At the DFT (LDA) level, cubic intermetallic LaHg$_2$Al [Fm-3m, No. 225] shows a formation energy from the elements of -0.46 eV atom⁻¹.
According to PET-OMAD-S (machine-learned potential), orthorhombic MgGa$_2$SiN$_4$ [Pmm2, No. 25] has a formation energy from the elements of -0.85 eV atom⁻¹.